{"compound": "reaction Al(hfac)I2* → Al(hfac)I* + I* on Al-terminated θ-CuAl2(001)", "system": "hfac: hexafluoroacetylacetonate", "method": "rev-vdW-DF2", "remark": "this method missed its lab check; an earlier saddle may be higher; the top lies below the separated reactants or products", "energy of the transition state relative to the gas-phase reactant [eV]": -3.03}
{"compound": "reaction Mo((CH3)3CN)2(N(CH3)2)2* → Mo(CH3C(CH2)(CH3)N)((CH3)3CN)(N(CH3)2)2* + H* on Mo(110) precovered with 3.4 C2H5 per nm²", "system": "surface cell area 1.75 nm²", "method": "RPBE//rev-vdW-DF2", "remark": "the layer rearranges into a higher form than its reference, and a lower one may exist", "energy of the transition state relative to the gas-phase reactant [eV]": 3.93, "energy of the transition state less that on the clean surface, both relative to the gas [eV]": 3.41}
{"compound": "the reaction AlH3(N(CH3)3)* → AlH2(N(CH3)3)* + H* on Al/Sc-terminated Al3Sc(111) precovered with 6.9 Cl per nm²", "system": "1.16 nm² cell", "method": "RPBE//rev-vdW-DF2", "energy of the transition state relative to the gas-phase reactant [eV]": 0.36}
{"compound": "SiH₃OC(CH₃)(CHC(CH₃)(O))* → acac* + SiH₃* on the Si-terminated CoSi₂(111) surface", "system": "acac: acetylacetonate", "method": "optB88-vdW//rev-vdW-DF2", "remark": "the same calculation in rev-vdW-DF2 missed its lab check", "energy of the transition state relative to the gas-phase reactant [eV]": -0.53}
{"compound": "the reaction O2* → 2 O* on Rh(111) precovered with 1.9 (Cp) per nm²", "system": "1.57 nm² cell", "method": "r2SCAN+rVV10//rev-vdW-DF2", "remark": "the same calculation in rev-vdW-DF2 missed its lab check on clean surfaces' barriers; any barrier to entering the layer is left out; the slab's lower magnetic state isn't used", "energy of the transition state relative to the gas-phase reactant [eV]": -1.81}
{"compound": "SiH₃N(CH₃)₂* dissociation to SiH₂N(CH₃)₂* + H* on Si-terminated IrSi(011) (cell axes ordered b < a < c)", "method": "RPBE//rev-vdW-DF2", "remark": "it probably has a faster way to split; the saddle is mainly another motion than the bond's breaking", "energy of the transition state relative to the gas-phase reactant [eV]": -0.22}
{"compound": "the reaction NH3* → NH2* + H* on Ir(111) precovered with 3.1 acac per nm²", "system": "1.61 nm² cell, acac: acetylacetonate", "method": "rev-vdW-DF2", "remark": "this method missed its lab check on clean surfaces' barriers; the layer has a lower arrangement that the search missed; the layer rearranges into a lower form than its reference; the search may have missed a lower arrangement of the layer", "energy of the transition state relative to the gas-phase reactant [eV]": 0.38}
{"compound": "dissociation of adsorbed SiClI₃ into SiI₃* and Cl* on Si-terminated C54 TiSi₂(111)", "method": "RPBE//rev-vdW-DF2", "remark": "only an estimate, as no saddle converged", "energy of the transition state relative to the gas-phase reactant [eV]": 0.82}
{"compound": "decomposition of adsorbed SiCl₃N(C(CH₃)(NCH₃))(CH₃) to adsorbed SiCl₂N(C(CH₃)(NCH₃))(CH₃) and an adsorbed chlorine atom on the silicon-terminated (111) surface of NiSi₂", "method": "rev-vdW-DF2", "remark": "this method missed its lab check; the saddle is mainly another motion than the bond's breaking", "energy of the transition state relative to the gas-phase reactant [eV]": -0.30}
{"compound": "reaction Ru(cymene)(chd)* → Ru(cyclo[CH2CHCHCHCHCH])(cymene)* + H* on Ru(0001) precovered with 0.6 cymene per nm²", "system": "1.59 nm² cell, chd: 1,3-cyclohexadiene, cymene: p-cymene", "method": "rev-vdW-DF2", "remark": "this method missed its lab check on clean surfaces' barriers; any barrier to entering the layer is left out", "energy of the transition state relative to the gas-phase reactant [eV]": -0.65}
{"compound": "SiHI₃* → SiHI₂* + I* on Co/Si-terminated CoSi(100)", "method": "RPBE//rev-vdW-DF2", "remark": "the barrier may be too low, as DFT didn't follow the whole path; it probably has a faster way to split", "energy of the transition state relative to the gas-phase reactant [eV]": -1.04}
{"compound": "elementary step Al(Me-amd)I2* → AlI₂* + Me-amd* on the Al/Co-terminated CoAl (110) facet", "system": "Me-amd: N,N'-dimethylacetamidinate", "method": "rev-vdW-DF2", "remark": "this method missed its lab check; close to its periodic image, so may depend on the cell's size; only an estimate, as no saddle converged; further bonds break past the saddle", "energy of the transition state relative to the gas-phase reactant [eV]": -0.87}